compound & symmetry & case & functional & remark & result \\
\hline
rubidium cerium neptunium sulfide Rb2CeNp2S6 & #12 & - & r²SCAN+rVV10 & - & sizes of spin moments (with spin-orbit coupling, Ce) 0.65 μB; sizes of spin moments (with spin-orbit coupling, Np) 3.29 μB; net spin moment (with spin-orbit coupling) 7.73 μB per formula unit \\
vanadium cobalt germanide V2CoGe & #11 & - & r²SCAN + spin-orbit coupling & - & magnetic anisotropy constant 0.13 MJ/m³; magnetic anisotropy energy 0.021 meV per magnetic atom \\
ZrP2 & Pnma & holes & r²SCAN + spin-orbit coupling & The undoped crystal's own electrons and holes change the coefficient by 10 μV/K or more up to 10²¹ per cm³ at 300 K, up to 10²¹ at 600 K and up to 10²¹ at 900 K, and the second set's often at heavier doping and lower temperature too. Those values, of which some even have their sign reversed, hang on the overlap, and on giving electrons and holes the same relaxation time. r2SCAN can close a real gap. HSE06 gives these bands no gap & Seebeck coefficient at 300 K (doping 1e+18 per cm³) -2 μV/K; Seebeck coefficient at 300 K (doping 1e+19 per cm³) -2 μV/K \\
Ti5MoGa2 & P-4m2 & - & r2SCAN meta-GGA & - & Curie Weiss temperature 81 K \\
La2Si2O7 & #12 & O self-interstitial (O_i) & r²SCAN with HSE06 band edges & - & transition level above valence band (+2/+1) 0.09 eV \\
In2Se3-oct/GeBi2Te4 vdW heterojunction & - & - & r²SCAN+rVV10 with HSE06 band edges & unreliable, as it has next to no gap & electron barrier from the lower sheet into the upper -0.461 eV \\
BaSr2Al2 & Cmc21 & - & r²SCAN+rVV10 & - & states at Fermi level 0.82 per eV per atom; unenhanced Sommerfeld coefficient 9.60 mJ/(mol K²) \\
calcium aluminum silicide Ca3Al2Si2 & #71 & conduction-band electrons & r²SCAN + spin-orbit coupling & The undoped crystal's own electrons and holes change the coefficient by 10 μV/K or more up to 10²¹ per cm³ at 300 K, up to 10²¹ at 600 K and up to 10²¹ at 900 K, and the second set's often at heavier doping and lower temperature too. Those values, of which some even have their sign reversed, hang on the overlap, and on giving electrons and holes the same relaxation time. r2SCAN can close a real gap. HSE06 gives these bands no gap & highest power factor over relaxation time (600 K) 0.042 ×10¹⁰ W/(m K² s) \\
zinc zirconium niobium oxide ZnZrNb2O8 & #3 & Al on the Zn site (Al_Zn), defect formation energy minimized over growth conditions & r²SCAN with HSE06 band edges & further charges may be stable & formation energy with Fermi level at valence band top (charge 0) 0.93 eV \\
Ag3Cr(PO4)2 & C2/m & - & r²SCAN + spin-orbit coupling & - & orbital moments (spins along [0.05 0 1], Cr) -0.027 μB; orbital moments (spins along [1 −0.64 0.04], Cr) -0.026 μB \\
high-pressure clinoenstatite (MgSiO3) & #15 & Ce on the Mg site (Ce_Mg), Wyck. 4e, frac. coords [0, 0.73, 0.25] & r²SCAN with HSE06 band edges & - & transition level below conduction band (+1/-1) 0.59 eV; transition level below conduction band (-1/-3) 0.26 eV \\
Nb2RuAu intermetallic & #123 & 197Au nuclear gamma resonance (NGR) spectrum & r2SCAN meta-GGA & - & quadrupole splitting (Au) -0.48 mm/s; field gradient Vzz (Au) -4.51 ×10²¹ V/m²; field gradient's asymmetry (Au) 0.00 \\
K2Co(H2P2O7)2·2H2O & #2 & evaluated at temperature T = 300 K & r²SCAN+U & - & median free path (heat carriers) 8.9 nm; median lifetime (heat carriers) 3.6 ps \\
Er3Al2 intermetallic & #136 & - & r2SCAN meta-GGA & - & field gradient Vzz (Al) 1.44 ×10²¹ V/m²; field gradient's asymmetry (Al) 0.60; quadrupole coupling size (Al) 5.12 MHz; highest NQR line (Al) 1.45 MHz \\
BaPt3Ga2 intermetallic & #191 & - & r2SCAN meta-GGA & - & field gradient Vzz (Pt) 9.41 ×10²¹ V/m²; field gradient's asymmetry (Pt) 0.51 \\
La3Ga5O12 & Ia-3d & at 600 K & r2SCAN meta-GGA & - & frequency below which heat is carried in 100 nm grains (50%) 48 cm-1; frequency below which heat is carried in 100 nm grains (90%) 149 cm-1 \\
barium lanthanum copper sulfide BaLaCuS3 & #62 & - & r²SCAN + spin-orbit coupling & The undoped crystal's own electrons and holes change the coefficient by 10 μV/K or more up to 10¹⁸ per cm³ at 900 K, and the second set's often at heavier doping and lower temperature too. Those values hang on the gap, and on giving electrons and holes the same relaxation time. r2SCAN usually makes a gap too narrow & undoped carriers of each sign (600 K) 7.1e+14 per cm³ \\
Cd5OS4 & #119 & - & r²SCAN + spin-orbit coupling & The undoped crystal's own electrons and holes change the coefficient by 10 μV/K or more up to 10¹⁸ per cm³ at 900 K, and the second set's often at heavier doping and lower temperature too. Those values hang on the gap, and on giving electrons and holes the same relaxation time. r2SCAN usually makes a gap too narrow. HSE06 gives these bands a gap of 1.73 eV & undoped carriers of each sign (600 K) 6e+14 per cm³ \\
TiVRu2 intermetallic & #225 & - & r2SCAN meta-GGA & - & Neel temperature 37 K; mean field temperature 59 K; Curie Weiss temperature -42 K; magnon bandwidth 99 meV; fastest magnon speed 36 km/s \\
NiPd5 intermetallic & #155 & - & r2SCAN meta-GGA & - & plasma frequency 4.75 eV; rms Fermi velocity 3.44 ×10⁵ m/s; resistivity times mean free path 10.1 ×10⁻¹⁶ Ω m²; lowest plasma frequency 4.46 eV; highest plasma frequency 4.88 eV; resistivity times mean free path along best axis 9.63 ×10⁻¹⁶ Ω m² \\
Hf6FeGa2 intermetallic & #189 & - & r²SCAN + spin-orbit coupling & - & orbital moments (spins along c, Fe) 0.040 μB \\
Zr6AgAu intermetallic & #139 & - & r2SCAN meta-GGA & - & field gradient Vzz (Au) -17.0 ×10²¹ V/m²; field gradient's asymmetry (Au) 0.00; quadrupole coupling size (Au) 224 MHz; highest NQR line (Au) 112 MHz \\
magnesium zinc nitride MgZn2N2 & #164 & Mg on the Zn site (Mg_Zn), at the chemical potentials of the host's decomposition phases & r²SCAN with HSE06 band edges & - & formation energy with Fermi level in mid gap 0.28 eV \\
Sc2Co3Ir intermetallic & #194 & - & r²SCAN + spin-orbit coupling & - & magnetic anisotropy constant -0.53 MJ/m³; magnetic anisotropy energy -0.095 meV per magnetic atom \\
strontium vanadium nitride Sr2VN3 & #15 & Si on the vanadium site (Si_V), defect formation energy minimized over growth conditions & r²SCAN with HSE06 band edges & - & formation energy with Fermi level in mid gap 0.28 eV \\
C7H5NO5Sr & #2 & p-type transport & r²SCAN + spin-orbit coupling & The holes are so heavy that they may hop rather than move in bands, which the calculation assumes & highest power factor over relaxation time (600 K) 6.4 ×10¹⁰ W/(m K² s); highest power factor over relaxation time (900 K) 6.7 ×10¹⁰ W/(m K² s) \\
Ni3RhIr2 intermetallic & #70 & - & r²SCAN + spin-orbit coupling & - & magnetic anisotropy constant 0.11 MJ/m³; magnetic anisotropy energy 0.024 meV per magnetic atom; spin magnetisation 0.15 T \\
Ca3Pd2Au2 intermetallic & #12 & - & r2SCAN meta-GGA & - & quadrupole coupling size (Au) 317 MHz; highest NQR line (Au) 159 MHz \\
scandium molybdenum sulfide ScMo6S8 & #1 & - & r2SCAN meta-GGA & - & elastic constant (C14) 1.9 GPa \\
CrMn2Co intermetallic & #123 & - & r²SCAN + spin-orbit coupling & - & orbital moments (spins along c, Cr) -0.012 μB; orbital moments (spins along c, Mn) 0.010 μB; orbital moments (spins along a, Cr) -0.013 μB; orbital moments (spins along a, Mn) 0.010 μB \\
Y3Fe2CoNi6 intermetallic & #166 & - & r2SCAN meta-GGA & - & plasma frequency 2.65 eV; rms Fermi velocity 2.59 ×10⁵ m/s; resistivity times mean free path 21.9 ×10⁻¹⁶ Ω m²; lowest plasma frequency 2.38 eV; highest plasma frequency 3.12 eV; resistivity times mean free path along best axis 15.1 ×10⁻¹⁶ Ω m² \\
barium zirconium titanium oxide Ba4Zr3TiO12 & #107 & Zr vacancy (V_Zr), position 2a, x/a = 0, y/b = 0, z/c = 0.25 & r²SCAN with HSE06 band edges & By its imaginary polar vibration the perfect crystal would distort at 0 K, and these numbers are for the undistorted form & unpaired electrons (charge +4) 2 \\